{"compound": "Ge1 V1 Zr1", "space_group": "I4/mmm", "system": "(001) face", "method": "PET-MAD", "transition-state energy for H₂ dissociation (MLIP energies and geometries) [eV]": 0.47, "adsorption energy of intact H₂ from a machine-learned potential, with geometries optimized by the same potential [eV]": -0.15, "co-adsorption energy of neighbouring H₂ fragments from a machine-learning interatomic potential at its own optimised geometries [eV]": -0.22}
{"compound": "LaNiGe2", "space_group": "Cmcm", "system": "(010) surface", "method": "PET-MAD", "transition-state energy for H₂ dissociation (MLIP energies and geometries) [eV]": 0.31, "co-adsorption energy of neighbouring H₂ fragments from a machine-learning interatomic potential at its own optimised geometries [eV]": -0.49}
{"compound": "Al4 Ir1 La1 Si2", "space_group": "P4/mmm", "system": "(001) face", "method": "PET-MAD", "transition-state energy for H₂ dissociation (MLIP energies and geometries) [eV]": 0.32, "adsorption energy of intact H₂ from a machine-learned potential, with geometries optimized by the same potential [eV]": -0.11, "co-adsorption energy of neighbouring H₂ fragments from a machine-learning interatomic potential at its own optimised geometries [eV]": 0.05}
{"compound": "Cu4 Ge4 Sc3", "space_group": "Immm", "system": "(121) face", "method": "PET-MAD", "transition-state energy for H₂ dissociation (MLIP energies and geometries) [eV]": 0.31, "adsorption energy of intact H₂ from a machine-learned potential, with geometries optimized by the same potential [eV]": -0.23, "co-adsorption energy of neighbouring H₂ fragments from a machine-learning interatomic potential at its own optimised geometries [eV]": -0.89}
{"compound": "titanium phosphide", "space_group": "P6₃/mmc", "system": "(101̄0) face", "method": "PET-MAD", "transition-state energy for H₂ dissociation (MLIP energies and geometries) [eV]": 0.53, "adsorption energy of intact H₂ from a machine-learned potential, with geometries optimized by the same potential [eV]": -0.14, "co-adsorption energy of neighbouring H₂ fragments from a machine-learning interatomic potential at its own optimised geometries [eV]": 0.44}
{"compound": "C2 Sn2 Zr3", "space_group": "P3̄m1", "system": "(0001) face", "method": "PET-MAD", "transition-state energy for H₂ dissociation (MLIP energies and geometries) [eV]": 0.58, "adsorption energy of intact H₂ from a machine-learned potential, with geometries optimized by the same potential [eV]": -0.19, "co-adsorption energy of neighbouring H₂ fragments from a machine-learning interatomic potential at its own optimised geometries [eV]": -0.22}
{"compound": "D022 niobium trialuminide", "space_group": "I4/mmm", "system": "(112) face", "method": "PET-MAD", "transition-state energy for H₂ dissociation (MLIP energies and geometries) [eV]": -0.56, "adsorption energy of intact H₂ from a machine-learned potential, with geometries optimized by the same potential [eV]": -0.78, "co-adsorption energy of neighbouring H₂ fragments from a machine-learning interatomic potential at its own optimised geometries [eV]": -1.16}
{"compound": "Tm3Cu4Ge4", "space_group": "Immm", "system": "(121) surface", "method": "PET-MAD", "transition-state energy for H₂ dissociation (MLIP energies and geometries) [eV]": 0.16, "adsorption energy of intact H₂ from a machine-learned potential, with geometries optimized by the same potential [eV]": -0.18, "co-adsorption energy of neighbouring H₂ fragments from a machine-learning interatomic potential at its own optimised geometries [eV]": -0.32}
{"compound": "Mg5 Ni2 Si4", "space_group": "C2/m", "system": "(100) face", "method": "PET-MAD", "transition-state energy for H₂ dissociation (MLIP energies and geometries) [eV]": 0.28, "co-adsorption energy of neighbouring H₂ fragments from a machine-learning interatomic potential at its own optimised geometries [eV]": -0.07}